GGA-PBEsol predicts that the (001) surface of c-Na3PS4 (10.4 Å slab) has an electron affinity χ of 3.31 eV.
GGA-PBEsol gives a (100)-oriented film of NaZnSb (thickness ≈ 9 Å) an electron affinity χ of 3.34 eV.
GGA-PBE predicts that the (111) surface of fluorite CdF2 (9.5 Å slab) has an electron affinity χ of 5.22 eV. Experiment gives CdF2 (fluorite, Fm-3m) an electron affinity of 4 eV (single crystal, photoemission yield).
HSE predicts that the (100) surface of InAlP2 [Pmn21] (4.0 Å slab) has an electron affinity χ of 3.39 eV.
GGA-PBEsol predicts that the (110) surface of CsKMnH6 [F-43m] (12.0 Å slab) has an electron affinity χ of 3.13 eV.
HSE03 predicts that a sheet of MoAsF [R3m] (2 layers) (remark: doubtful) has an electron affinity χ of 4.88 eV.
RPBE gives the (010) surface of Sn2Ge2SeTe3 [Cm] (8.6 Å film) an electron affinity χ of 3.66 eV.
GGA-PBE predicts that the (001) surface of SnSiGe2 [C2/m] (21.3 Å thick hydrogen-passivated film) has an electron affinity χ of 4.18 eV.